Hf2GaO (R3m)
functional: HSE06
softest optical mode frequency at q = 0 (negative if unstable): 90.26 1/cm

ZrTiSnS6 (P3m1)
functional: LDA
volume per atom: 20.0 A^3/atom